DFT results

optB86b-vdW predicts that tetragonal Co$_{5}$CrGa$_{4}$ (101) in P4/mmm (8.3 Å thin film) (remark: doubtful: it includes the strain energy of another functional's geometry) has a surface formation energy of 2.65 J m⁻².
PET-OMAD-S (machine-learned potential) gives tetragonal BrI$_{2}$Na$_{3}$ (110) in I4/mmm (12.6 Å thin film) a surface formation energy of 0.10 J m⁻².
r2SCAN meta-GGA predicts that tetragonal AgBiF$_{4}$ (100) in I4$_{1}$md (11.5 Å thin film) has a surface formation energy of 0.27 J m⁻².
SevenNet-l3i5 (machine-learned potential) gives tetragonal Ag$_{5}$Mg$_{4}$Zr (110) in P4/mmm (8.9 Å thin film) a surface formation energy of 0.77 J m⁻².